First-principles data

r²SCAN run on Sc3Zr3RhTe2 (P-62m) finished: EFG Vzz (Sc) = -3.48 ×10²¹ V/m², EFG asymmetry parameter η at the Sc site = 0.61, Sc quadrupolar coupling constant CQ (absolute value) = 18.5 MHz, highest Sc NQR frequency = 3.81 MHz, EFG Vzz (Zr) = -5.79 ×10²¹ V/m², EFG asymmetry parameter η at the Zr site = 0.42
r²SCAN run on MgB9N (R-3m) finished: EFG Vzz (Mg) = -2.49 ×10²¹ V/m², EFG asymmetry parameter η at the Mg site = 0.00, Mg quadrupolar coupling constant CQ (absolute value) = 12.0 MHz, highest Mg NQR frequency = 3.59 MHz, EFG Vzz (N) = -4.61 ×10²¹ V/m², EFG asymmetry parameter η at the N site = 0.00